Simulation summary

Crystal & Space group & Theory & Remark & Result \\
\hline
RbIBr2 & P63/mmc & GGA-PBEsol & - & elastic constant C11 8.47 GPa; elastic constant C12 6.15 GPa; elastic constant C13 7.07 GPa; elastic constant C33 15.00 GPa; elastic constant C44 0.01 GPa \\
CdCaBr2 & R-3m & PET-OMAD-S (machine-learned potential) & - & elastic constant C11 21.04 GPa; elastic constant C12 5.05 GPa; elastic constant C13 2.15 GPa; elastic constant C33 13.35 GPa; elastic constant C44 -0.04 GPa \\
Zr2PdAl2 & P4/mbm & PET-OMat-S (machine-learned potential) & doubtful: the cell is unstable against strain in DFT & elastic constant C11 120.8 GPa; elastic constant C12 144.8 GPa; elastic constant C13 79.28 GPa; elastic constant C33 161.2 GPa; elastic constant C44 92.05 GPa \\
TlS3Cl & R3m & GGA-PBEsol & - & elastic constant C11 -44.85 GPa; elastic constant C12 109.6 GPa; elastic constant C13 7.81 GPa; elastic constant C33 55.78 GPa; elastic constant C44 -0.89 GPa \\
In2AuAg & P-3m1 & PET-OMat-S (machine-learned potential) & - & elastic constant C11 47.79 GPa; elastic constant C12 57.36 GPa; elastic constant C13 44.30 GPa; elastic constant C33 77.97 GPa; elastic constant C44 13.81 GPa \\
GaNiMo2 & F-43m & HSE & - & elastic constant C11 208.0 GPa; elastic constant C12 225.7 GPa; elastic constant C44 84.60 GPa \\
Mg2Sc6BO & Fm-3m & HSE & - & elastic constant C11 62.94 GPa; elastic constant C12 89.08 GPa; elastic constant C44 68.78 GPa \\
SnCa2GeAs4 & I-4 & GGA-PBEsol & doubtful: the cell is unstable against strain in DFT & elastic constant C11 103.0 GPa; elastic constant C12 44.28 GPa; elastic constant C13 31.37 GPa; elastic constant C33 28.11 GPa; elastic constant C44 9.90 GPa \\
ZnTl2F4 & I4/mmm & PET-MAD-S 1.6 (machine-learned potential) & - & elastic constant C11 75.72 GPa; elastic constant C12 30.81 GPa; elastic constant C13 28.99 GPa; elastic constant C33 62.58 GPa; elastic constant C44 -0.57 GPa \\
Pt2AuCu3 & P4/mmm & optPBE-vdW & - & elastic constant C11 161.7 GPa; elastic constant C12 165.1 GPa; elastic constant C13 154.3 GPa; elastic constant C33 191.4 GPa; elastic constant C44 87.99 GPa \\
In3Cu2 & P-3m1 & MACE-MPA-0 (machine-learned potential) & - & elastic constant C11 65.94 GPa; elastic constant C12 67.90 GPa; elastic constant C13 50.10 GPa; elastic constant C33 97.79 GPa; elastic constant C44 13.37 GPa \\
CaSiP2 & I-42d & PET-OMat-S (machine-learned potential) & doubtful: the cell is unstable against strain in DFT & elastic constant C11 141.1 GPa; elastic constant C12 53.23 GPa; elastic constant C13 40.84 GPa; elastic constant C33 47.30 GPa; elastic constant C44 23.73 GPa \\
PdBa2Ge & R3m & PET-OMat-S (machine-learned potential) & - & elastic constant C11 39.01 GPa; elastic constant C12 15.86 GPa; elastic constant C13 -0.14 GPa; elastic constant C33 -2.78 GPa; elastic constant C44 -0.16 GPa \\
TiCu2Ru & F-43m & GGA-PBEsol & doubtful: the cell is unstable against strain in DFT & elastic constant C11 181.4 GPa; elastic constant C12 197.9 GPa; elastic constant C44 84.56 GPa \\
CuAu2Si & P4/mmm & MACE-MPA-0 (machine-learned potential) & - & elastic constant C11 125.9 GPa; elastic constant C12 112.7 GPa; elastic constant C13 100.0 GPa; elastic constant C33 203.8 GPa; elastic constant C44 -8.21 GPa \\
ZrAu4S4 & I-42m & GGA-PBEsol & - & elastic constant C11 117.2 GPa; elastic constant C12 56.32 GPa; elastic constant C13 56.59 GPa; elastic constant C33 74.37 GPa; elastic constant C44 -3.72 GPa \\
AlLiS2 & R-3m & HSE & doubtful: the cell is unstable against strain in DFT & elastic constant C11 118.1 GPa; elastic constant C12 32.51 GPa; elastic constant C13 19.75 GPa; elastic constant C33 196.2 GPa; elastic constant C44 -16.09 GPa \\
HfSi3C4 & P-4m2 & GGA-PBEsol & doubtful: the cell is unstable against strain in DFT & elastic constant C11 411.4 GPa; elastic constant C12 41.53 GPa; elastic constant C13 133.3 GPa; elastic constant C33 335.3 GPa; elastic constant C44 -18.76 GPa \\
Ir2PdGe3 & P4/mmm & PET-OMat-S (machine-learned potential) & - & elastic constant C11 207.9 GPa; elastic constant C12 111.9 GPa; elastic constant C13 124.5 GPa; elastic constant C33 192.5 GPa; elastic constant C44 -5.22 GPa \\
Na2GaF5 & P4/mmm & GGA-PBEsol & doubtful: the cell is unstable against strain in DFT & elastic constant C11 52.89 GPa; elastic constant C12 4.99 GPa; elastic constant C13 8.20 GPa; elastic constant C33 139.4 GPa; elastic constant C44 -20.04 GPa \\
NaAuCdS2 & P3m1 & GGA-PBEsol & doubtful: the cell is unstable against strain in DFT & elastic constant C11 76.45 GPa; elastic constant C12 104.8 GPa; elastic constant C13 21.83 GPa; elastic constant C33 51.36 GPa; elastic constant C44 3.45 GPa \\
Zn3Si & P63/mmc & MACE-MPA-0 (machine-learned potential) & doubtful: the cell is unstable against strain in DFT & elastic constant C11 87.78 GPa; elastic constant C12 89.89 GPa; elastic constant C13 49.72 GPa; elastic constant C33 80.21 GPa; elastic constant C44 -1.88 GPa \\
PbSrF6 & R-3m & PBEsol+U & doubtful: the cell is unstable against strain in DFT & elastic constant C11 59.27 GPa; elastic constant C12 70.18 GPa; elastic constant C13 35.06 GPa; elastic constant C33 123.1 GPa; elastic constant C44 4.85 GPa \\
CuNa2PS4 & I-4 & PET-OMAD-S (machine-learned potential) & - & elastic constant C11 66.78 GPa; elastic constant C12 31.41 GPa; elastic constant C13 32.19 GPa; elastic constant C33 27.14 GPa; elastic constant C44 16.86 GPa \\